According to DFT (r2SCAN), the intermetallic ZrTiZn2 (114) surface (space group P4/mmm) has a surface formation energy of 1.99 J/m².

At the r2SCAN+rVV10 level, the (110) surface of Ag2ZnSiTe4 (space group I-4) shows a surface formation energy of 0.56 J/m².

According to DFT (r2SCAN), the (21-30) face of Ba3AgN (barium silver nitride) (space group P63/mmc) (remark: perhaps lowered by a distortion) has a surface formation energy of 0.31 J/m².

According to DFT (r2SCAN), the Aurivillius-phase Bi2W2O9 (110) surface (space group Pbcn) (remark: perhaps lowered by a distortion) has a surface formation energy of 0.63 J/m².

At the r2SCAN+rVV10 level, the Ni2GeSi (111) surface (space group P21/m) (no spin) shows a surface formation energy of 1.84 J/m².

At the DFT (r2SCAN) level, the (010) surface of NiWO4 (space group Cmmm) shows a surface formation energy of 0.36 J/m².

According to DFT (r2SCAN), the intermetallic Ti3Ir2In3 (11-21) surface (space group P-62m) has a surface formation energy of 1.58 J/m².

According to DFT (r2SCAN), the intermetallic TaNi2Ru (111) surface (space group P4/mmm) has a surface formation energy of 2.62 J/m².

At the DFT (r2SCAN) level, the (001) face of Rb4AuO4 (rubidium gold oxide) (space group I4/m) shows a surface formation energy of 0.31 J/m².

At the r2SCAN+rVV10 level, the Hg2SnSiAs4 (211) surface (space group I-4) shows a surface formation energy of 0.63 J/m².

At the r2SCAN+rVV10 level, the (10-13) surface of Ca2GdO3 (space group P-3m1) shows a surface formation energy of 1.02 J/m².

According to DFT (r2SCAN), the (201) surface of Fe6AlSn (space group P4/mmm) has a surface formation energy of 1.94 J/m².

According to r2SCAN+rVV10, the intermetallic SrAuGa (011) surface (space group Imm2) has a surface formation energy of 0.78 J/m².

According to DFT-PBEsol, the (021) surface of YbAu3 (space group Pmmn) has a surface formation energy of 0.97 J/m².

According to r2SCAN+rVV10, the (110) face of AgCdGaTe3 (silver cadmium gallium telluride) (space group C2221) has a surface formation energy of 0.36 J/m².

According to DFT (r2SCAN), the (110) surface of V2Ga5 (space group P4/mbm) has a surface formation energy of 1.53 J/m².